Calculated properties

ordered W0.5Mo1.5N (Cm) (biaxially strained by -4.5% in the (001) plane, cell otherwise fixed) was studied in DFT (r2SCAN) (remark: doubtful), where its strain energy equals 127.1 meV atom⁻¹. Within MACE-MPA-0+D3(BJ) (machine-learned potential), InSbSe3 (R3m) (+1.5% biaxial strain in the (0001) plane, other dimensions held) is found to have a strain energy of 3.864 meV atom⁻¹ and a ⟨σ_∥⟩ (tension positive) of 1.556 GPa.